Simulation summary

PBEsol ΔSCF on r2SCAN+rVV10 geometries predicts that a surface Pt atom (bonded to H and 9 Pt, and to Si of the adsorbate; 0.1 Å above the adsorbate-free surface's top heavy atom; one of 3 alike) beside reacted Si2H6 (split into 2 × SiH (on Pt) and 4 × H (on Pt)) on bare Pt(111) (coverage 0.94 per nm²) (remark: its lab check passed, but had no case like this; other products may be lower) has a core-level Pt 4f7/2 binding energy (from the Fermi level, calibrated to one measured line) of 71.58 eV and a core-level Pt 4f7/2 binding-energy shift (relative to the substrate's own line) of 0.52 eV.